Within PET-OMat-S (machine-learned potential), the W_Ti defect in hexagonal Ti2Si3 in No. 194 (1 in 16) is found to have an energy of substitution of 1.06 eV.
Within DFT (PBEsol), the Eu_Ba defect in tetragonal Ba4As in No. 87 (1 in 20) is found to have an energy of substitution of 0.12 eV.
Within DFT (PBEsol), the C_N defect (next to 1 Li, 1 Nb and 4 Sc) in orthorhombic LiSc2NbN4 in No. 42 (1 in 16) is found to have an energy of substitution of 4.04 eV.
Within optB88-vdW, the Zr_Al defect (6-fold site) in trigonal Pt2Al3 in No. 164 (1 in 18) (remark: doubtful: it includes the strain energy of another functional's geometry) is found to have an energy of substitution of 1.10 eV.
Within HSE06 hybrid DFT, the As_Se defect (site 3 of 4) in orthorhombic TiMo3Se8 in No. 25 (1 in 16) (remark: doubtful: it includes the strain energy of another functional's geometry) is found to have an energy of substitution of 1.68 eV.
The Hf_Ti defect in tetragonal MgTi2Nb in No. 123 (1 in 16) was studied in PET-MAD-S 1.6 (machine-learned potential) (remark: doubtful: it relaxed to a cell whose proportions differ from the given one's by over 8%), where its energy of substitution equals 0.09 eV.
Within DFT (PBEsol), Na substituting for Ca in CaPtGe in P213 (1 in 8) is found to have an energy of substitution of 1.51 eV.
The Cu_Mn defect in AlB2-type manganese diboride (1 in 8) was studied in r2SCAN meta-GGA, where its energy of substitution equals 2.61 eV.
The Au_Zn defect in tetragonal Y2Pd4ZnSi3 in No. 115 (1 in 4) was studied in r2SCAN+SOC (remark: doubtful: it includes the strain energy of another functional's geometry), where its energy of substitution equals 0.73 eV.
Within optB88-vdW, the Lu_Sn defect in cubic Ta3Sn in No. 223 (1 in 8) (remark: doubtful: it includes the strain energy of another functional's geometry) is found to have an energy of substitution of 0.88 eV.
Within r2SCAN meta-GGA, the Hf_Nb defect in tetragonal Nb2PdSi2 in No. 127 (1 in 12) is found to have an energy of substitution of -0.56 eV.
Within DFT (PBEsol), the Zr_Nb defect in orthorhombic TiTaNbMo6 in No. 42 (1 in 4) is found to have an energy of substitution of 0.58 eV.
The Re_Ge defect in chalcopyrite ZGP (1 in 8) was studied in DFT (PBEsol) (remark: doubtful), where its energy of substitution equals 1.66 eV.
Within PET-OMat-S (machine-learned potential), the Y_Sr defect in cubic SrCa3Mg in No. 221 (1 in 6) is found to have an energy of substitution of 0.24 eV.
Within BEEF-vdW, the Al_Zn defect (next to 4 Te) in orthorhombic Zn3STe2 in No. 21 (1 in 12) (remark: doubtful: it includes the strain energy of another functional's geometry) is found to have an energy of substitution of 0.82 eV.
In substituting for Sn (next to 4 S and 2 Te) in Sn3PtS6Te2 in Cm (1 in 12) was studied in HSE06 hybrid DFT (remark: doubtful: it includes the strain energy of another functional's geometry), where its energy of substitution equals 0.08 eV.
The P_Se defect (site 1 of 3) in trigonal Hg5ZnS3Se3 in No. 156 (1 in 9) was studied in GAM, where its energy of substitution equals 1.47 eV.
The Br_Cl defect in a sheet of lithium hafnium chloride (Li2HfCl6) (1 in 24) was studied in HSE06 hybrid DFT, where its energy of substitution equals 0.47 eV.
The Sn_W defect in tetragonal tungsten digermanide (WGe2) in No. 139 (1 in 9) was studied in r2SCAN meta-GGA, where its energy of substitution equals 3.90 eV.
Within r2SCAN meta-GGA, the As_Si defect (site 2 of 3) in trigonal SnGe12Si3 in No. 156 (1 in 9) is found to have an energy of substitution of 0.48 eV.
The Ru_Ge defect in tetragonal magnesium germanium arsenide (MgGeAs2) in No. 122 (1 in 8) was studied in HSE06 hybrid DFT (remark: doubtful: it includes the strain energy of another functional's geometry), where its energy of substitution equals 1.13 eV.
Within DFT-LDA, the Bi_Sb defect in tetradymite-type Sb2SeTe2 (1 in 14) (remark: doubtful: it includes the strain energy of another functional's geometry) is found to have an energy of substitution of -0.27 eV.
The Hf_Sc defect in tetragonal Sc4TiAl3 in No. 123 (1 in 16) was studied in SevenNet-0 (machine-learned potential) (remark: doubtful: it relaxed to a cell whose proportions differ from the given one's by over 8%), where its energy of substitution equals -0.16 eV.
Within r2SCAN meta-GGA, the Ir_Cu defect in L12 AuCu3 in No. 221 (1 in 24) (remark: doubtful) is found to have an energy of substitution of 0.69 eV.